We ran HSE on monoclinic LaYTl2Te3S (space group Pm, #6) (remark: doubtful: it includes the strain energy of another functional's geometry) and found that its energy relative to the composition-weighted average of LaYTl2S4 and LaYTl2Te4 in their P2/m forms is 17.35 meV per atom.
When monoclinic LaYTl2TeS3 (space group Pm, #6) is calculated with HSE (remark: doubtful: it includes the strain energy of another functional's geometry), the energy relative to the composition-weighted average of LaYTl2S4 and LaYTl2Te4 in their P2/m forms is 20.20 meV per atom.